Simulation summary

* orthorhombic HfZr2TiSe8 in Pmm2, No. 25: AM05 (remark: doubtful: it includes the strain energy of another functional's geometry) enthalpy of formation -0.95 eV/atom
* monoclinic potassium hexachlorostannate in P2_1/c, No. 14: rSCAN (remark: doubtful: it includes the strain energy of another functional's geometry) enthalpy of formation -1.70 eV/atom [measured: K2SnCl6 (cubic, Fm-3m): formation enthalpy = -1482 kJ/mol, or -1.707 eV/atom]